HSE06+SOC run on ZnCd4O5 (R3m, No. 160) finished: intrinsic conductivity per unit relaxation time (σ/τ) at T = 600 K = 0.00022 ×10¹⁸ per Ω m s, intrinsic conductivity per unit relaxation time (σ/τ) at T = 900 K = 0.012 ×10¹⁸ per Ω m s
r2SCAN run on LuNiOsSi2 (I-4m2) finished: asymmetry parameter η of the Si EFG tensor = 0.50
r2SCAN+SOC run on triiron boride (Cmcm, No. 63) finished: local orbital moment on B for spin quantisation along the a axis = -0.002 μB, B orbital magnetic moment (spin quantization axis along c) = -0.002 μB
r2SCAN+rVV10 run on YNb6Cl18 (R-3) finished: DOS effective mass md* of the conduction band = 12 m0, effective DOS Nc (T = 300 K) = 1e+21 cm^-3, energy separation to the next conduction band of the same spin = 0.75 eV, density of states effective mass of holes = 9.6 m0, effective density of states in the valence band at 300 K = 7.5e+20 cm^-3
r2SCAN+SOC run on CuLi3O3 (P42/mnm, No. 136) (remark: The undoped crystal's own electrons and holes change the coefficient by 10 μV/K or more up to 10¹⁸ per cm³ at 900 K, and the second set's often at heavier doping and lower temperature too. Those values hang on the gap, and on giving electrons and holes the same relaxation time. r2SCAN usually makes a gap too narrow. HSE06 gives these bands a gap of 2.93 eV; The holes are so heavy that they may hop rather than move in bands, which the calculation assumes) finished: Seebeck tensor component Scc at 900 K without doping = -351 μV K⁻¹
r2SCAN with HSE06 band edges run on SnSrF6 (Fm-3m, No. 225), Sn-site Sb, in the growth that favours it most finished: charge-state 0 formation energy (EF at the VB maximum) = 1.42 eV
r2SCAN run on AlLiB2O5 (C2/c, No. 15), at 300 K finished: single-grain lattice thermal conductivity κl (a axis, 100 nm grain) = 2.2 W/mK, lattice contribution to the thermal conductivity along b within one grain of size 100 nm = 2.3 W/mK, intragrain lattice thermal conductivity along c for a grain size of 100 nm = 2.9 W/mK
r2SCAN run on AuIrTi (Cmcm, No. 63) finished: magnitude of the Ir quadrupole coupling constant = 214 MHz, position of the highest-frequency peak in the iridium NQR spectrum = 112 MHz, electric field gradient (EFG) Vzz at gold nuclei = -6.74 ×10²¹ V/m², asymmetry parameter η of the Au EFG tensor = 0.61, magnitude of the Au quadrupole coupling constant = 89.2 MHz, position of the highest-frequency peak in the gold NQR spectrum = 47.3 MHz
r2SCAN run on VLa2N3 (Immm, No. 71) finished: TCW = -79 K
r2SCAN with HSE06 band edges run on NbLaBa2O6 (C2/m, No. 12), Ba-site Y, in the growth that favours it most (remark: further charges may be stable) finished: charge-state +1 formation energy (EF at the VB maximum) = -1.53 eV, charge-state 0 formation energy (EF at the VB maximum) = 2.61 eV
r2SCAN+rVV10 run on lithium(110) coating on hafnium carbide (110) finished: work of separation W_sep = 2.49 J m-2, effective work of adhesion min(W_sep, 2γ_metal) = 1.10 J m-2, wetting angle θ = 0 deg
r2SCAN run on interface between hafnium disilicide and AlGaAs2(001) finished: interface energy = -0.04 J m-2
r2SCAN+rVV10 run on HgGeS3 (P-1) finished: electric field gradient (EFG) Vzz at mercury nuclei = -64.6 ×10²¹ V/m², asymmetry parameter η of the Hg EFG tensor = 0.18, magnitude of the Hg quadrupole coupling constant = 605 MHz, position of the highest-frequency peak in the mercury NQR spectrum = 304 MHz
r2SCAN with HSE06 band edges run on HfBaSi3O9 (P-6c2, No. 188), Si-on-Hf antisite defect, in the growth that favours it most finished: defect formation energy with EF halfway between the VBM and CBM = 1.05 eV
r2SCAN+U run on K2Fe(SeO4)2·2H2O (P-1, No. 2) finished: energy above the convex hull = 20 meV atom⁻¹
r2SCAN with HSE06 band edges run on AlGaCu2O4 (P-3m1, No. 164), Ga-site Mg, in the growth that favours it most (remark: further charges may be stable) finished: defect formation energy with EF halfway between the VBM and CBM = -0.04 eV
r2SCAN+SOC run on CoBaN3 (Cmcm, No. 63) finished: local orbital moment on Co for spin quantisation along the a axis = 0.038 μB, orbital magnetic moment of cobalt with spins along the b axis = 0.039 μB
r2SCAN+SOC run on Fe3CaSi2 (P63/mmc, No. 194) finished: Ca orbital magnetic moment (spin quantization axis along c) = 0.000 μB, Si orbital magnetic moment (spin quantization axis along c) = -0.002 μB, local orbital moment on Ca for spin quantisation along the a axis = -0.003 μB, local orbital moment on Si for spin quantisation along the a axis = 0.000 μB
r2SCAN+SOC run on MnCo4S8 (C2/m, No. 12) finished: magnetocrystalline anisotropy constant = 0.076 MJ/m³, magnetocrystalline anisotropy energy = 0.096 meV per magnetic atom
r2SCAN run on Ca2Rh3IrSb4 (P-4m2) finished: Pugh ratio (K/G) = 4.57
r2SCAN+rVV10 run on Rb2AuAs (Cmcm) finished: electric field gradient (EFG) Vzz at gold nuclei = -51.9 ×10²¹ V/m², asymmetry parameter η of the Au EFG tensor = 0.05
r2SCAN run on AuCuPtPd (P4mm, No. 99), 197Au Mössbauer parameters finished: QS(Au) = 0.41 mm/s, electric field gradient (EFG) Vzz at gold nuclei = 3.87 ×10²¹ V/m², asymmetry parameter η of the Au EFG tensor = 0.00
r2SCAN with HSE06 band edges run on barium calcium tungstate (I4/m, No. 87), Ca-on-W antisite defect finished: no. of unpaired electrons for defect charge 0 = 2
r2SCAN run on Sn4AuNi2 (R-3m, No. 166) finished: electric field gradient (EFG) Vzz at gold nuclei = -22.9 ×10²¹ V/m², asymmetry parameter η of the Au EFG tensor = 0.00, magnitude of the Au quadrupole coupling constant = 304 MHz, position of the highest-frequency peak in the gold NQR spectrum = 152 MHz
r2SCAN+SOC run on Ni7Fe2 (P-31m, No. 162) finished: magnetocrystalline anisotropy constant = 0.60 MJ/m³, magnetocrystalline anisotropy energy = 0.041 meV per magnetic atom, magnetocrystalline anisotropy field μ₀H_A = 1.2 T, hardness parameter κ = 0.68, upper limit of the energy product = 327 kJ/m³
r2SCAN run on ZrAuZn (P63/mmc) finished: magnitude of the Au quadrupole coupling constant = 370 MHz, position of the highest-frequency peak in the gold NQR spectrum = 185 MHz
r2SCAN with HSE06 band edges run on yttrium orthovanadate (I41/amd, No. 141), vanadium-site Si, in the growth that favours it most (remark: further charges may be stable) finished: defect formation energy with EF halfway between the VBM and CBM = 0.75 eV
r2SCAN run on a-Mn47P24Sc15Co14 (remark: a learned potential made the glass; this method failed its lab check) finished: phonon contribution to the thermal conductivity at 300 K = 0.69 W/mK
r2SCAN run on Al3Mn (Pnma, No. 62) finished: electric field gradient (EFG) Vzz at manganese nuclei = 1.46 ×10²¹ V/m², asymmetry parameter η of the Mn EFG tensor = 0.50, magnitude of the Mn quadrupole coupling constant = 11.7 MHz, position of the highest-frequency peak in the manganese NQR spectrum = 3.35 MHz
r2SCAN run on AlInSr6 (I4/mmm, No. 139) finished: plasma energy = 2.60 eV, square root of the mean-square Fermi velocity = 5.32 ×10⁵ m/s, λ × ρ0 = 43.9 ×10⁻¹⁶ Ω m², ωp,min = 0.69 eV, largest principal plasma frequency = 3.15 eV, resistivity–mean free path product along the best axis = 30.9 ×10⁻¹⁶ Ω m²
r2SCAN run on CaTe3O8 (C2/c, No. 15) finished: m*_pol (electron) = 0.79 m0
r2SCAN+rVV10 run on Rb3AcNp2Te6 (C2/m) finished: mean net atomic charge of Rb from Bader analysis = 0.78 e, mean net atomic charge of Ac from Bader analysis = 1.91 e, mean net atomic charge of Np from Bader analysis = 1.70 e, mean net atomic charge of Te from Bader analysis = -1.28 e